Computed values

Crystal  Space group  Method  Valence spin splitting [meV]  Valence spin splitting coefficient α [eV Å]  Conduction spin splitting [meV]  Conduction spin splitting coefficient α [eV Å]
La2OSe2  Pnma  r2SCAN + spin-orbit coupling  0.00  0.00  0.00  0.00